Simulation summary

Compound & Space group & Theory & Remark & Result \\
\hline
SiTi2 & P63/mmc, no. 194 & DFT-r2SCAN & the magnetic order is undecided & magnetization M 0.00 μB per atom \\
monazite-type LaAsO4 & P21/c & DFT-r2SCAN & - & shear modulus of elasticity 47 GPa; Young's modulus (Y) 123 GPa \\